- monoclinic HfO2 (-111) surface, originally unterminated, in which S replaces O at 3.1 per square nanometre, recoil ejection of S from the surface, outward normal impulse on an outermost sulfur atom bound to the surface via 2 hafnium neighbors, recoil energy 7.964 eV, one trajectory in a 1.31 nm² simulation cell at 0 K: r2SCAN molecular dynamics S rise (t = 7.99 fs) 0.54 Å, S rise (t = 17.16 fs) 1.07 Å, S rise (t = 26.46 fs) 1.51 Å, S rise (t = 40.28 fs) 2.03 Å, S rise (t = 56.77 fs) 2.55 Å, S rise (t = 74.75 fs) 3.03 Å
- Si(100)-(2×1), with one H on each dimer atom, band of the antisymmetric Mo-N stretch of N bonded to C and Mo (mixed with the C-N stretch of N bonded to C and Mo; rock of CH3 bonded to C; one mode per cell) at the reacting site after the step Si-H* + Mo(NtBu)2(NMe2)2 → Si-Mo(NtBu)2(NMe2)* + HNMe2, 1.2 nm² cell: PBEsol (remark: not checked against measurements; the product may have lower forms) infrared band strength per cell for out-of-plane polarisation 0.1 km/mol
- Cu at the Co site of the Σ9 (221) symmetric tilt grain boundary about [1-10] in fluorite CoSi2, with 2.36 solute atoms per square nanometre: LAK + Landauer transport (remark: the same calculation in r2SCAN missed its lab check on pure metals' clean boundaries; may not be converged) excess specific resistance relative to the clean boundary 0.060 fΩ m², RA product 2.12 fΩ m², average probability of electron reflection 63.1 %, Landauer G/A 0.2977 ×10¹⁵ S/m²
- zinc blende ZnSe [#216], Al_Zn-Li_Zn complex, charge 0, atom: Al with 4 Se at 2.37 to 2.42 Å, part of the defect: r2SCAN ΔSCF (remark: such values missed their lab check, which had only other elements) ΔEB(Al 2p) relative to Al_Zn (q = +1) -0.38 eV, initial-state component of the Al 2p XPS chemical shift, referenced to aluminum substituting for zinc in the +1 charge state -0.40 eV, core-hole screening contribution to the Al 2p binding-energy shift with respect to substitutional Al_Zn with charge +1 0.02 eV
- monoclinic ZrO2, Ga_Zr-Ta_Zr complex, charge -1, spin 1/2, about C1 symmetry, nucleus: Zr with 7 O at 2.04 to 2.28 Å, 3.42 Å from the atom with the most spin: PBEsol on HSE06 geometries (remark: hardly checked against measurements for such a metal; the isotropic part is numerically unsure by about 3 MHz; the isotropic part lacks core polarization) ⁹¹Zr isotropic hyperfine coupling constant -12.2 MHz
- diamond (C), Mg_C-S_C complex, charge -1, spin 1/2, about Cs symmetry, nucleus: C with 4 C at 1.54 to 1.55 Å, 3.07 Å from the atom with the most spin: PBEsol on HSE06 geometries (remark: this charge is never the stable one; probably depends on the cell's size) isotropic ¹³C hyperfine coupling constant 35.3 MHz, anisotropic ¹³C HFC A_aniso (A∥ = A_iso + 2A_aniso) 0.80 MHz, Voronoi atomic spin population ρ 0.010 electrons
- O3 + bare rutile GeO2(110) system, undissociated, 0.93 molecules/nm²: r2SCAN+rVV10 deformation energy of the surface 0.16 eV, adsorbate deformation energy 0.04 eV, adsorbate-surface interaction energy E_int at the adsorbed geometry -1.06 eV, non-local dispersion part of the adsorption energy -0.26 eV, ΔZPE of adsorption 0.05 eV, largest harmonic wavenumber of the adsorbed species 1127 cm⁻¹
- hydroxylated (0001) surface of α-Al2O3 with a bridging OH density of 15.3 nm⁻², O atom (in CH3AlClO3; bonded to O and Al; accepting an H bond from O) of the adsorbed product of the step O-AlMeCl* + O3 → O-AlCl(OOOMe)* (earlier: AlMe2Cl monomer binds at O-H and loses Me as CH4), adsorbate coverage of 0.73 per nm²: r2SCAN ΔSCF on r2SCAN+rVV10 geometries (remark: not checked against measurements; the product may have lower forms) O 1s XPS shift, initial-state part (ref. O bonded to O in O3 gas) -3.76 eV